First-principles data

cubic indium phosphide [F-43m, cubic], phosphorus interstitial (P_i), charge +3, atom: P with 4 P at 2.36 to 2.38 Å, part of the defect by HSE06 ΔSCF on r2SCAN geometries (remark: such values missed their lab check, which had only other elements; one k-point can split like atoms by about 0.3 eV; less sure, as charge may have moved towards the hole) -> P 2p binding energy shift with respect to the pristine bulk 3.29 eV